compound & symmetry & case & theory & remark & metastable transition level above valence band (-3/-4) [eV] \\
\hline
monoclinic HfO2 & P21/c & substitutional tungsten on the hafnium site paired with substitutional lanthanum on the hafnium site (W(Hf)–La(Hf)) & DFT-r2SCAN & some electrons of La_Hf–W_Hf(-4) may be the host's own & 4.52 \\